DFT results

r²SCAN predicts that a Ge vacancy near the interface of SiO2 on Si0.75Ge0.25(110) strained to Si (2.9 Å into the Si0.75Ge0.25 from interface 1, at a site bonded to 1 Ge + 3 Si) (remark: one site in one model; one charge is only metastable; a nearby site is lower; a lower state of another sort isn't counted; not converged with the cell's size; the same calculation in HSE06 missed its lab check) has an E(+1/0) − E_V, with E_V of Si₀.₇₅Ge₀.₂₅ of -0.27 eV.